* PtPd2P in #62: r²SCAN ΔEf -0.44 eV per atom
* NaGaP in C2/m: HSE calculated direct gap Eg^dir 1.37 eV, calculated Eg (with SOC) 1.03 eV, ρ_calc 3.18 g/cm3, energy relative to the most stable decomposition products -11 meV per atom